Na2Se2 (space group P63/mmc) was studied in r2SCAN+rVV10, where its mass per unit volume equals 3.45 g cm⁻³, its energy above the lowest-energy combination of other phases equals -13 meV/atom and its crystal binding energy relative to isolated atoms equals 2.91 eV per atom. In the lab, Na2Se2 (P63/mmc) shows a density of 3.35 g/cm³ (Li2O2 type).

Within r2SCAN, CaIr4CdB4 (space group F222) is found to have a mass per unit volume of 11.18 g cm⁻³, a crystal binding energy relative to isolated atoms of 6.17 eV per atom and a density of states at the Fermi level of 0.12 per eV per atom.

AlNiSi (space group F-43m) was studied in r2SCAN, where its mass per unit volume equals 4.59 g cm⁻³, its energy above the lowest-energy combination of other phases equals -10 meV/atom, its crystal binding energy relative to isolated atoms equals 4.83 eV per atom and its density of states at the Fermi level equals 0.33 per eV per atom.

Within PBE, rubidium oxide (space group P4_2/mnm) (treated as non-magnetic) is found to have a mass per unit volume of 3.25 g cm⁻³ and a crystal binding energy relative to isolated atoms of 2.44 eV per atom. When Rb2O (Fm-3m) is measured, the density is 4 g/cm³ and the cohesive energy is 177.8 kcal/mol (atomization energy per formula unit).